{"formula": "an As dangling bond (backed by two Ga) near the interface of Al2O3 on As-terminated GaAs(001)", "case": "0.7 Å into the GaAs from interface 1, the upper As-terminated (001) face of GaAs against Al2O3", "xc": "HSE", "remark": "one site in one model", "net spin moment (charge state -1) [μB]": 0.00, "length of the As atom's shortest bond, to Ga (charge state -1) [Å]": 2.434, "intrinsic atomic orbital (IAO) charge of the As atom (charge state -1) [e]": -0.34}
{"formula": "Cl_Se defect in a free-standing 1T-PtSe2 monolayer", "xc": "HSE", "remark": "such sites, shapes and spins missed their lab check", "net spin moment (charge +1) [μB]": 0.0, "distance from the Cl atom to its nearest neighbour, Pt (charge +1) [Å]": 2.53, "Bader charge of the Cl atom (charge +1) [e]": -0.38, "net spin moment (charge 0) [μB]": 1, "distance from the Cl atom to its nearest neighbour, Pt (charge 0) [Å]": 2.46, "Bader charge of the Cl atom (charge 0) [e]": -0.41}
{"formula": "O vacancy near the interfaces of HfO2 over SiO2 on Si(110)", "case": "amorphous HfO2 side of the first SiO2/HfO2 boundary, interface 2, depth 1.5 Å, site coordinated to 3 Hf", "xc": "HSE", "remark": "one site in one model", "net spin moment (charge state +2) [μB]": 0.00, "shortest distance across the vacancy, Hf-Hf (charge state +2) [Å]": 3.45}
{"formula": "O vacancy with added NH near the interface of amorphous HfO2 on amorphous In2O3", "case": "at a depth of 0.0 Å in amorphous HfO2 from interface 1", "xc": "HSE", "remark": "one site in one model", "net spin moment (charge state 0) [μB]": 0.00}
{"formula": "Si_Sn defect in a free-standing 1T-SnS2 monolayer", "xc": "HSE", "remark": "such sites, shapes and spins missed their lab check", "net spin moment (charge +2) [μB]": 0.0, "distance from the Si atom to its nearest neighbour, S (charge +2) [Å]": 2.12, "Bader charge of the Si atom (charge +2) [e]": 2.67, "net spin moment (charge +1) [μB]": 1, "distance from the Si atom to its nearest neighbour, S (charge +1) [Å]": 2.27, "Bader charge of the Si atom (charge +1) [e]": 2.49}
{"formula": "oxygen vacancy near the a-Al2O3/a-SiO2 interface", "case": "d = 4.7 Å from interface 1 into a-SiO2, local coordination 2 × Si", "xc": "HSE", "remark": "one site in one model", "net spin moment (charge state 0) [μB]": 0.00, "shortest distance across the vacancy, Si-Si (charge state 0) [Å]": 2.44}
{"formula": "an adatom of Os on free-standing monolayer 2H-MoTe2", "xc": "HSE", "remark": "the same atoms are lower as another defect; such sites, shapes and spins missed their lab check", "net spin moment (charge +1) [μB]": 3, "distance from the Os atom to its nearest neighbour, Te (charge +1) [Å]": 2.53, "height of the Os atom above the sheet's outer atomic plane (charge +1) [Å]": 1.36, "Bader charge of the Os atom (charge +1) [e]": -0.06, "net spin moment (charge 0) [μB]": 2, "distance from the Os atom to its nearest neighbour, Te (charge 0) [Å]": 2.49}
{"formula": "S-substitutional H in freestanding ML GaS", "xc": "HSE", "remark": "such sites, shapes and spins missed their lab check", "net spin moment (charge -1) [μB]": 0.0, "distance from the H atom to its nearest neighbour, Ga (charge -1) [Å]": 1.56, "Bader charge of the H atom (charge -1) [e]": -0.40}
{"formula": "a Ge vacancy near the interface of pseudomorphic Si0.75Ge0.25 on Si(001)", "case": "2.1 Å into the Si0.75Ge0.25 from interface 1, at a site bonded to 4 Si", "xc": "HSE", "remark": "one site in one model", "net spin moment (charge state -1) [μB]": 1, "shortest distance across the vacancy, Si-Si (charge state -1) [Å]": 2.77, "largest Hirshfeld spin of one atom, on Si (charge state -1) [μB]": 0.43}
{"formula": "vacant Ga site holding 2 added H near the interface between amorphous HfO2 and the amorphous InGa3Zn2O8 beneath it", "case": "at a depth of 3.0 Å in amorphous InGa3Zn2O8 from interface 1", "xc": "HSE", "remark": "one site in one model; the passivant doesn't stay bonded at the defect", "net spin moment (charge state +1) [μB]": 0.00}
{"formula": "O vacancy with added F near the amorphous SiO2/amorphous InGaZnO4 interface (model 2)", "case": "at a depth of 5.7 Å in amorphous SiO2 from interface 2", "xc": "HSE", "remark": "one site in one model", "net spin moment (charge state +1) [μB]": 0.00, "length of the F atom's shortest bond, to Si (charge state +1) [Å]": 1.572, "intrinsic atomic orbital (IAO) charge of the F atom (charge state +1) [e]": -0.54}
{"formula": "oxygen vacancy near the a-Al2O3/a-InGa3Zn2O8 interface", "case": "d = 1.9 Å from interface 2 into a-Al2O3, local coordination 2 × Al", "xc": "HSE", "remark": "one site in one model", "net spin moment (charge state +2) [μB]": 0.00, "shortest distance across the vacancy, Al-Al (charge state +2) [Å]": 4.62}
{"formula": "missing O atom with N added, near the boundary of amorphous HfO2 on amorphous In3GaZn2O8", "case": "at a depth of 0.5 Å in amorphous In3GaZn2O8 from interface 1", "xc": "HSE", "remark": "one site in one model", "net spin moment (charge state +2) [μB]": 1, "length of the N atom's shortest bond, to O (charge state +2) [Å]": 1.302, "intrinsic atomic orbital (IAO) charge of the N atom (charge state +2) [e]": -0.49, "largest Hirshfeld spin of one atom, on N (charge state +2) [μB]": 0.45}
{"formula": "(Ti_WV_S) pair in suspended monolayer 2H-WS2", "xc": "HSE", "remark": "the spin is unsure; such sites, shapes and spins missed their lab check", "net spin moment (charge +1) [μB]": 3, "net spin moment (charge 0) [μB]": 0.0}
{"formula": "regular C-C bond with added 2 H near the interface of SiO2 on the polar faces of 4H-SiC (model 4)", "case": "interface 1 (SiO2 on the silicon face, (0001), of 4H-SiC), 1.1 Å into the 4H-SiC", "xc": "HSE", "remark": "one site in one model", "net spin moment (charge state -2) [μB]": 0.00}
{"formula": "Cl_Se in free-standing monolayer 2H-MoSe2", "xc": "HSE", "remark": "such sites, shapes and spins missed their lab check", "net spin moment (charge +1) [μB]": 0.0, "distance from the Cl atom to its nearest neighbour, Mo (charge +1) [Å]": 2.45, "Bader charge of the Cl atom (charge +1) [e]": -0.55, "net spin moment (charge 0) [μB]": 1, "distance from the Cl atom to its nearest neighbour, Mo (charge 0) [Å]": 2.46, "Bader charge of the Cl atom (charge 0) [e]": -0.58}
{"formula": "In vacancy with 3 added H atoms near the amorphous Al2O3/bixbyite In2O3(001) interface", "case": "site in bixbyite In2O3, depth 3.7 Å, origin at interface 1", "xc": "HSE", "remark": "one site in one model", "net spin moment (charge state +1) [μB]": 1, "largest Hirshfeld spin of one atom, on O (charge state +1) [μB]": 0.88}
{"formula": "O vacancy in the near-interface region of SiO2 on strained Si0.5Ge0.5(001) (matched to Si)", "case": "d = 3.0 Å from interface 2 into a-SiO2, local coordination 2 × Si", "xc": "HSE", "remark": "one site in one model", "net spin moment (charge state 0) [μB]": 0.00, "shortest distance across the vacancy, Si-Si (charge state 0) [Å]": 2.63}
{"formula": "substitutional V on the S site in freestanding monolayer 2H-MoS2", "xc": "HSE", "remark": "may be a broken-symmetry spin state; such sites, shapes and spins missed their lab check", "net spin moment (charge +1) [μB]": 2, "net spin moment (charge 0) [μB]": 1, "net spin moment (charge -1) [μB]": 2}
{"formula": "C_B–V_N complex in free-standing monolayer h-BN", "xc": "HSE", "remark": "such sites, shapes and spins missed their lab check", "net spin moment (charge +2) [μB]": 0.0, "distance from the C atom to its nearest neighbour, N (charge +2) [Å]": 1.34, "Bader charge of the C atom (charge +2) [e]": 0.92, "net spin moment (charge +1) [μB]": 1, "distance from the C atom to its nearest neighbour, N (charge +1) [Å]": 1.32, "Bader charge of the C atom (charge +1) [e]": 1.21}
{"formula": "an N dangling bond (backed by two Si) with added F near the interface of Si4O5N2 on Si(001)", "case": "4.5 Å into the amorphous Si4O5N2 from interface 2", "xc": "HSE", "remark": "one site in one model", "net spin moment (charge state 0) [μB]": 0.00, "length of the F atom's shortest bond, to N (charge state 0) [Å]": 1.43, "intrinsic atomic orbital (IAO) charge of the F atom (charge state 0) [e]": -0.23}
{"formula": "Si dangling bond (backed by two Si and one O) near the interface of SiO2 on Si(001) (model 3)", "case": "located in Si, interface 2 at a distance of 0.8 Å", "xc": "HSE", "remark": "one site in one model", "net spin moment (charge state 0) [μB]": 1, "length of the Si atom's shortest bond, to O (charge state 0) [Å]": 1.635, "intrinsic atomic orbital (IAO) charge of the Si atom (charge state 0) [e]": 0.55, "largest Hirshfeld spin of one atom, on Si (charge state 0) [μB]": 0.53}
{"formula": "extra Al atom in amorphous SiOₓ with x = 1.75", "case": "q = +2, average of the lowest-energy sites of the cells", "xc": "r²SCAN", "remark": "the glass is a bond-switching model", "net spin moment [μB]": 1}
{"formula": "an O vacancy near the interface of amorphous Al2O3 on amorphous InGaZnO4", "case": "4.2 Å into the amorphous Al2O3 from interface 2, at a site bonded to 3 Al", "xc": "HSE", "remark": "one site in one model", "net spin moment (charge state +2) [μB]": 0.00, "shortest distance across the vacancy, Al-Al (charge state +2) [Å]": 3.21}